Crystal & Symmetry & Functional & Enthalpy of formation [eV/atom] \\
\hline
Hf2Sn2Se5S3 & Cm & PET-OMat-S+D3(BJ) (machine-learned potential) & -0.96 \\
RbNa2SbSeS3 & Cm & PET-OMAD-S+D3(BJ) (machine-learned potential) & -0.89 \\
Zn$_2$Ge$_3$O$_8$ & C2/m & MACE-MPA-0+D3(BJ) (machine-learned potential) & -1.78 \\
BaAgGe & P$\bar{6}$m2 & SCAN & -0.47 \\
Sc3Al2AgSe8 & R3m & BEEF-vdW & -1.19 \\
ordered BeZn$_{0.5}$Cd$_{0.5}$S$_2$ & Pc & GGA-PBEsol & -0.90 \\
PdTeSe & P2$_1$/m & optB86b-vdW & -0.31 \\
Hg3SSe2 & Cmc21 & r2SCAN+rVV10 & -0.23 \\